Simulation summary

HfF4 in amorphous form, reaction HfI3* + F* → Hf vacancy + HfFI3(g) at a top Hf atom (originally bonded to 6 F), 1.39 nm² cell
functional: rev-vdW-DF2//r²SCAN+rVV10
remark: not checked against measurements; a state may be metastable; one site of one small amorphous model
energy change on desorption of the etch product: 1.82 eV

MgCl2(10-14), reaction Mg(PMe3)* + 2 Cl* → Mg vacancy + MgCl2(PMe3)(g) at a top Mg atom (originally bonded to 5 Cl), 1.56 nm² cell
functional: r²SCAN+rVV10
remark: not checked against measurements
energy change on desorption of the etch product: 3.30 eV

(110)-oriented rutile TiO2 with a bare surface, reaction Ti(OCH3)4* + 4 H* (on O) → Ti vacancy holding 4 H + Ti(OCH3)4(g) at a top Ti atom (originally bonded to 5 O), 1.15 nm² cell
functional: RPBE//r²SCAN+rVV10
remark: not checked against measurements; a state may be metastable; sensitive to the slab's thickness
energy change on desorption of the etch product: 0.09 eV

LaF3(0001), reaction LaI2* + F* → La vacancy + LaFI2(g) at a top La atom (originally bonded to 9 F), 1.33 nm² cell
functional: HSE06-D3(BJ)//r²SCAN+rVV10
remark: not checked against measurements
energy change on desorption of the etch product: 6.59 eV

ZnF2(110), reaction Zn(hfac)* + F* → Zn vacancy + ZnF(hfac)(g) at a top Zn atom (originally bonded to 5 F), 1.65 nm² cell
functional: rev-vdW-DF2//r²SCAN+rVV10
remark: not checked against measurements
energy change on desorption of the etch product: 3.00 eV

α-AlF3 (01-12) surface with one additional AlF3 unit on it, reaction Al(NMe2)2* + F* → AlF(NMe2)2(g) at the added Al atom (originally bonded to 5 F), 1.92 nm² cell
functional: RPBE//r²SCAN+rVV10
remark: not checked against measurements
energy change on desorption of the etch product: 1.51 eV

bare a-Al2O3, reaction Al(HCOO)3* + 3 H* (on O) → Al vacancy holding 3 H + Al(HCOO)3(g) at a top Al atom (originally bonded to 3 O), 1.11 nm² cell
functional: r²SCAN+rVV10
remark: not checked against measurements; one patch of a glass that a learned potential made
energy change on desorption of the etch product: 4.19 eV

a-HfO2 with 6.7 F/nm², reaction Hf(CO)2* + 4 F* → Hf vacancy + HfF4(CO)2(g) at a top Hf atom (originally bonded to 5 F and 1 O), 1.19 nm² cell
functional: rev-vdW-DF2//r²SCAN+rVV10
remark: not checked against measurements; a state may be metastable; one patch of a glass that a learned potential made; the surface is metastable, as it has a lower form
energy change on desorption of the etch product: 2.98 eV

HfF4(100), reaction HfBr4* → Hf vacancy + HfBr4(g) at a top Hf atom (originally bonded to 6 F), 1.52 nm² cell
functional: RPBE//r²SCAN+rVV10
remark: not checked against measurements; a state may be metastable
energy change on desorption of the etch product: -0.35 eV

pristine wurtzite ZnO(10-10), reaction ZnCl2(CO)* + 2 H* (on O) → Zn vacancy holding 2 H + ZnCl2(CO)(g) at a top Zn atom (originally bonded to 3 O), 1.34 nm² cell
functional: rev-vdW-DF2//r²SCAN+rVV10
remark: not checked against measurements; a state may be metastable
energy change on desorption of the etch product: 2.66 eV

SnF4(001), reaction SnH* + 3 F* → Sn vacancy + SnHF3(g) at a top Sn atom (originally bonded to 6 F), 1.65 nm² cell
functional: RPBE//r²SCAN+rVV10
remark: not checked against measurements; a state may be metastable
energy change on desorption of the etch product: 1.47 eV

Ir(111) with an adatom, reaction Ir(acac)* → Ir(acac)(g) at the added Ir atom (originally bonded to 3 Ir), 1.59 nm² cell
functional: RPBE//r²SCAN+rVV10
remark: not checked against measurements
energy change on desorption of the etch product: 4.21 eV